Simulation summary

SnGeSi2O8 (C2/m) / DFT (PBEsol) / wavenumber of the lowest-lying optical phonon at the Brillouin zone centre (negative if imaginary) 149.9 1/cm / one-third of the trace of the high-frequency dielectric tensor 3.984 / n$_{avg}$ (long-wavelength limit, mean over directions) 1.996